PtCu2 (space group P2_1/m), (001)-oriented surface, 12.8 Å thick film
functional: r²SCAN
surface energy: 1.38 J/m2